When a Zn atom (bonded to 5 O; 3.57 Å from the defect) at interstitial H (charge -1; as H on metal; nearest metals In at 1.8 Å, In at 2.3 Å, Zn at 2.4 Å, Zn at 3.0 Å and Zn at 3.1 Å) in a-InGaZnO (In:Ga:Zn = 2:1:1) is calculated with LAK on r2SCAN geometries (remark: such values missed their lab check; a learned potential made the glass; usually not the lowest form at this charge), the ⁶⁷Zn quadrupolar coupling constant C_Q is -26.0 MHz.
When a Zn atom (bonded to 5 O; to 4 O without the defect; 3.63 Å from the defect) at interstitial H (charge -1; as H on metal; nearest metals Zn at 1.7 Å, Ga at 1.8 Å, Zn at 2.2 Å, Ga at 2.9 Å and Ga at 3.1 Å) in reduced-density amorphous InGaZnO₄ (ρ = 5.53 g cm⁻³) is calculated with LAK on r2SCAN geometries (remark: such values missed their lab check; a learned potential made the glass; usually not the lowest form at this charge), the ⁶⁷Zn quadrupolar coupling constant C_Q is -25.4 MHz.
We ran LAK on r2SCAN geometries on a Zn atom (bonded to 4 O; 2.41 Å from the defect) at interstitial H (charge -1; as a hydroxyl; nearest metals Zn at 2.3 Å, Zn at 2.4 Å, In at 2.5 Å, Ga at 2.6 Å and Ga at 2.8 Å) in a-InGaZnO (In:Ga:Zn = 1:1:2) (remark: such values missed their lab check; a learned potential made the glass; it may ionize in a larger cell; metals trap two of the electrons, and in HSE06 such forms are almost never as stable as charge +1) and found that its ⁶⁷Zn quadrupolar coupling constant C_Q is 18.6 MHz.
We ran LAK on r2SCAN geometries on a Zn atom (bonded to 4 O at 1.88 to 2.08 Å) in a-InGaZnO (In:Ga:Zn = 1:1:4) (defect-free, quenched sample 3) (remark: such values missed their lab check; a learned potential made the glass) and found that its ⁶⁷Zn quadrupolar coupling constant C_Q is -24.8 MHz.
When a Zn atom (bonded to 4 O; 2.52 Å from the defect) at interstitial H (charge -1; as a hydroxyl; nearest metals Zn at 2.5 Å, Zn at 2.6 Å, Zn at 2.6 Å, In at 2.9 Å and In at 2.9 Å) in a-InGaZnO (In:Ga:Zn = 5:1:3) is calculated with HSE06 on r2SCAN geometries (remark: such values missed their lab check; a learned potential made the glass; metals trap two of the electrons, and in HSE06 such forms are almost never as stable as charge +1; includes a lasting rearrangement of the glass), the ⁶⁷Zn quadrupolar coupling constant C_Q is 21.2 MHz.
We ran LAK on r2SCAN geometries on a Zn atom (bonded to 4 O; 2.66 Å from the defect) at interstitial H (charge +1; as a hydroxyl; nearest metals Zn at 2.3 Å, Zn at 2.4 Å, Zn at 2.5 Å, Zn at 2.6 Å and Zn at 2.7 Å) in amorphous indium-zinc oxide (1:3 In:Zn) (remark: such values missed their lab check; a learned potential made the glass) and found that its ⁶⁷Zn quadrupolar coupling constant C_Q is 20.8 MHz.
We ran HSE06 on r2SCAN geometries on a Zn atom (bonded to 5 O; to 4 O without the defect; 2.75 Å from the defect) at interstitial H (charge +1; as a hydroxyl; nearest metals Zn at 2.4 Å, Zn at 2.5 Å, In at 2.6 Å, Zn at 2.7 Å and Zn at 3.0 Å) in amorphous In-Ga-Zn oxide (In:Ga:Zn = 1:3:2) (remark: such values missed their lab check; a learned potential made the glass) and found that its ⁶⁷Zn quadrupolar coupling constant C_Q is 30.3 MHz.
We ran HSE06 on r2SCAN geometries on a Zn atom (bonded to 4 O; to 5 O without the defect; 3.16 Å from the defect) at interstitial H (charge +1; as a hydroxyl; nearest metals Ga at 2.4 Å, Zn at 2.4 Å, Ga at 2.6 Å, In at 2.9 Å and Ga at 3.1 Å) in a-InGaZnO (In:Ga:Zn = 1:3:6) (remark: such values missed their lab check; a learned potential made the glass) and found that its ⁶⁷Zn quadrupolar coupling constant C_Q is 31.4 MHz.
When a Zn atom (bonded to 4 O at 1.93 to 2.01 Å) in amorphous In-Ga-Zn oxide (In:Ga:Zn = 4:2:3) (defect-free, quenched sample 2) is calculated with HSE06 on r2SCAN geometries (remark: such values missed their lab check; a learned potential made the glass), the ⁶⁷Zn quadrupolar coupling constant C_Q is -18.7 MHz.
We ran HSE06 on r2SCAN geometries on a Zn atom (neighbours O at 1.91, 1.93, 1.97 and 2.33 Å; nearest metal Zn at 2.84 Å; 2.9 Å from the defect) at interstitial H (charge +1; as a hydroxyl; nearest metals Zn at 2.6 Å, In at 2.7 Å, In at 2.7 Å, In at 2.9 Å and Zn at 2.9 Å) in a-InGaZnO (In:Ga:Zn = 5:1:6) (remark: such values missed their lab check; a learned potential made the glass) and found that its ⁶⁷Zn quadrupolar coupling constant C_Q is 31.7 MHz and its asymmetry ηQ of the quadrupole coupling tensor is 0.77.
We ran HSE06 on r2SCAN geometries on a Zn atom (bonded to 4 O; to 5 O without the defect; 2.70 Å from the defect) at an O vacancy holding one H (charge -1; as H on metal; the missing O was bonded to 4 Zn; nearest metals Zn at 1.7 Å, Zn at 2.1 Å, Zn at 2.2 Å, Zn at 2.7 Å and Ga at 3.1 Å) in amorphous gallium-zinc oxide (1:5 Ga:Zn) (remark: such values missed their lab check; a learned potential made the glass; it may ionize in a larger cell; metals trap two of the electrons, and in HSE06 such forms are almost never as stable as charge +1) and found that its ⁶⁷Zn quadrupolar coupling constant C_Q is 23.3 MHz.
When a Zn atom (bonded to 4 O; 3.80 Å from the defect) at an O vacancy (charge +2; the missing O was bonded to 2 In and 2 Zn; nearest metals In at 2.2 Å, Zn at 2.3 Å, Zn at 2.4 Å, In at 2.6 Å and Zn at 3.4 Å) in amorphous indium-zinc oxide (1:2 In:Zn) is calculated with LAK on r2SCAN geometries (remark: such values missed their lab check; a learned potential made the glass; includes a lasting rearrangement of the glass), the ⁶⁷Zn quadrupolar coupling constant C_Q is -17.9 MHz.
We ran HSE06 on r2SCAN geometries on a Zn atom (bonded to 4 O; 3.46 Å from the defect) at interstitial H (charge -1; as H on metal; nearest metals Zn at 1.6 Å, Ga at 1.8 Å, In at 3.0 Å, Zn at 3.5 Å and In at 3.5 Å) in a-InGaZnO (In:Ga:Zn = 2:1:2) (remark: such values missed their lab check; a learned potential made the glass; usually not the lowest form at this charge; includes a lasting rearrangement of the glass) and found that its ⁶⁷Zn quadrupolar coupling constant C_Q is 32.8 MHz.
When a Zn atom (bonded to 4 O; 3.76 Å from the defect) at an O vacancy holding one H (charge -1; as H on metal; the missing O was bonded to 3 In and 1 Zn; nearest metals In at 1.7 Å, In at 2.3 Å, In at 2.5 Å, In at 2.5 Å and Zn at 3.5 Å) in amorphous indium-zinc oxide (1:1 In:Zn) is calculated with r²SCAN (remark: such values missed their lab check; a learned potential made the glass; it may ionize in a larger cell; metals trap two of the electrons, and in HSE06 such forms are almost never as stable as charge +1), the ⁶⁷Zn quadrupolar coupling constant C_Q is 25.6 MHz and the asymmetry ηQ of the quadrupole coupling tensor is 0.51.
We ran LAK on r2SCAN geometries on a Zn atom (bonded to 4 O; to 5 O without the defect; 3.83 Å from the defect) at an O vacancy holding one H (charge +1; as H on metal; the missing O was bonded to 1 In and 4 Zn; nearest metals Zn at 1.8 Å, Zn at 2.2 Å, In at 2.2 Å, Zn at 2.6 Å and Zn at 2.7 Å) in amorphous indium-zinc oxide (1:5 In:Zn) (remark: such values missed their lab check; a learned potential made the glass) and found that its ⁶⁷Zn quadrupolar coupling constant C_Q is -18.7 MHz.
We ran HSE06 on r2SCAN geometries on a Zn atom (bonded to 4 O at 1.95 to 2.07 Å) in a-InGaZnO (In:Ga:Zn = 3:1:1) (defect-free, quenched sample 3) (remark: such values missed their lab check; a learned potential made the glass) and found that its ⁶⁷Zn quadrupolar coupling constant C_Q is 17.4 MHz.